Ge(111) with every top Ge atom bearing a single Br, etch step (*Ge)2GeBr2 + HBr(g) → (*Ge)GeBr3 + *GeH (HBr breaking the Ge-Ge back bond; once the site has reacted with 1 Br2), 1.25 nm² cell by r²SCAN+rVV10 (remark: this method missed its lab check on barriers; a barrierless path may exist; a higher saddle may lie on the way; an adsorbed atom starts beneath the surface; includes the strain of a crowded layer; other bonds change too; the saddle covers only a later part of the step) -> activation barrier (from the start of the path) 0.84 eV, transition-state energy (relative to the separated reactants) -1.04 eV
organosilicate glass (SiCOH) with two methyl groups to three Si (modelled as Si27C18O45H54), reaction Si-O + CH3OH → Si-OCH3 + H-O of one molecule with one Si-O bond, at one 1.63 Å bond picked for a low transition state, with the attacked Si bonded to 4 O, and the leaving O to 2 Si at an angle of 134° to the bond by PBE0-D3(BJ) on r²SCAN+rVV10 geometries (remark: not checked against measurements; the glass is a bond-switching model) -> energy of the molecule beside the bond before it reacts (relative to the free gas and the empty glass) -0.49 eV
one I atom replacing one Si atom 3.1 Å under the Si-terminated (111) face of TiSi2 in the C54 structure, axes a < b < c by rev-vdW-DF2 (remark: this method missed its lab check on pure metals; the clean surface is partly reconstructed) -> substitution energy (I taken from gaseous HI minus ½ H2, Si returned to solid Si) 2.37 eV, segregation energy (from the like site 4.4 Å deep, negative if this site is favored) -0.03 eV
pair of neutral Mn and La atoms in vacuum, lowest electronic state found, relative to the separate atoms by scalar-relativistic CCSD(T) (remark: not checked against measurements) -> interaction energy (0.4 Å apart) 4099.6 eV, interaction energy (0.45 Å apart) 2917.2 eV, interaction energy (0.5 Å apart) 2079.4 eV, interaction energy (0.6 Å apart) 1119.9 eV, interaction energy (0.7 Å apart) 653.9 eV, interaction energy (0.8 Å apart) 393.4 eV
amorphous InGaZnO4, O atom (bonded to 1 In and 3 Zn; 2.65 Å from the defect) at interstitial H (charge -1; as a hydroxyl; nearest metals Zn at 2.4 Å, Ga at 2.4 Å, Zn at 2.5 Å, In at 2.7 Å and In at 2.8 Å) by HSE06 on r²SCAN geometries (remark: such values missed their lab check; a learned potential made the glass; metals trap two of the electrons, and in HSE06 such forms are almost never as stable as charge +1) -> quadrupole coupling C_Q of ¹⁷O 2.08 MHz
adsorbate-free Cu(111), N atom (bonded to 3 H, and to Cu of the surface) of intact adsorbed NH3, coverage 1.14 per nm² by r²SCAN on r²SCAN+rVV10 geometries -> Bader charge of N (ground state) -1.21 e, Bader charge of N (with the core hole, counting its charge) -1.40 e, adsorbate's gain of Bader electrons with the core hole (which overstates the charge transfer) 0.49
clean ruthenium (0001) surface, reaction MoO2Cl2 → MoO2Cl2* (between the inhibitors) at a full inhibitor layer of butanethiol (bound by BuSH → C4H9S* + ½ H2; 5.7 per nm²), less one molecule per cell,, 1.57 nm² cell by optB88-vdW//r²SCAN+rVV10 (remark: not checked against measurements; the adsorbed precursor is ionized, so this holds only at about one per cell; the top may be a constrained point on the way into the layer) -> activation barrier (from the adsorbed state) 0.50 eV
non-polar orthorhombic (Pbcn) HfO2 with Sn on 6.25% of the cation sites and uncompensated vacancies on 3.12% of the O sites, stress-free, one quasi-random Hf30Sn2O62 cell by HSE06 on r²SCAN+rVV10 geometries (remark: not checked against measurements) -> energy relative to the polar Pca21 phase 5.9 meV per formula unit